DFT results

At the DFT (r2SCAN) level, Ge2TeS in P4/mmm shows a bulk modulus of 58 GPa.

According to PET-OMAD-S (machine-learned potential), Mg3Bi in Pm-3m (on the lattice of Mg3Sb) has a bulk modulus of 55 GPa.

According to PET-OMat-S (machine-learned potential), GdCuAl in P6_3/mmc, #194 has a bulk modulus of 68 GPa.

According to DFT (LDA), zinc blende germanium carbide has a bulk modulus of 197 GPa.

At the PET-OMAD-S (machine-learned potential) level, V4InC3 in P63/mmc shows a bulk modulus of 200 GPa.

According to SevenNet-l3i5 (machine-learned potential), Cd4TeO7 in F-43m, #216 has a bulk modulus of 98 GPa.

At the PET-OMAD-S (machine-learned potential) level, Na2PdC2 in P-3m1, #164 shows a bulk modulus of 49 GPa.

According to DFT (PBE), TlBi2 in P6/mmm, #191 has a bulk modulus of 40 GPa.

At the MACE-MPA-0 (machine-learned potential) level, CoAuIn3 in P3m1 shows a bulk modulus of 86 GPa.

At the DFT (PBEsol) level, anti-K2NiF4-type Ba4Sb2O shows a bulk modulus of 39 GPa.

At the SevenNet-l3i5 (machine-learned potential) level, YScAl2O6 in P-3m1, #164 shows a bulk modulus of 179 GPa.

At the SevenNet-0 (machine-learned potential) level, Hg2SSe in Cm, #8 shows a bulk modulus of 45 GPa.

At the PET-OMat-S (machine-learned potential) level, MnRuCo2Si2 in P-3m1, #164 shows a bulk modulus of 206 GPa.

According to DFT (PBE), wurtzite aluminum antimonide has a bulk modulus of 49 GPa. In the lab, AlSb (F-43m) shows a bulk modulus of 59.4 GPa (300 K).

At the DFT (PBE) level, SbSe3 in P4/mmm shows a bulk modulus of 55 GPa.

At the PET-OMat-S (machine-learned potential) level, Zr2Ti2VN5 in R3m, #160 shows a bulk modulus of 249 GPa.

According to DFT (PBEsol), MgZn2S2Se in Imm2 has a bulk modulus of 67 GPa.

At the DFT (PBE) level, L21 ScCu2In shows a bulk modulus of 96 GPa.

At the DFT (PBEsol) level, cubic gallium(III) arsenide shows a bulk modulus of 69 GPa. Experimentally, it has a bulk modulus of 74.8 GPa (single crystal, 300 K, from single-crystal elastic constants).

According to SevenNet-l3i5+D3(BJ) (machine-learned potential), 6H-silicon carbide in P6_3mc, #186 (initial structure: P63mc) has a bulk modulus of 217 GPa. When it is measured, the bulk modulus is 216.5 GPa (6H, ultrasonic).

At the PET-OMat-S (machine-learned potential) level, Pd4GeSi3 in Pm, #6 shows a bulk modulus of 137 GPa.

At the MACE-MPA-0 (machine-learned potential) level, HfZrNb2O8 in C222, #21 shows a bulk modulus of 136 GPa.

At the PBE+D3(BJ) level, SnGeSe4 in P-3m1, #164 shows a bulk modulus of 38 GPa.

According to DFT (PBE), In5ScN6 in Pmm2, #25 has a bulk modulus of 124 GPa.